InAs (F-43m), in biaxial tension in (110), equal strains in the plane, free along its normal by PBEsol (remark: not checked against measurements) → biaxial σ$_{ideal}$ (true stress, first peak) 9.33 GPa, biaxial engineering strain at peak stress 16 %